DFT results

[DFT (PBEsol)] diffusion of the interstitial F along the Σ9 (221)[1-10] symmetric tilt grain boundary in CsCl-type NiAl (remark: not checked against measurements): E_seg relative to the same defect in bulk NiAl (negative = bound) = -2.25 eV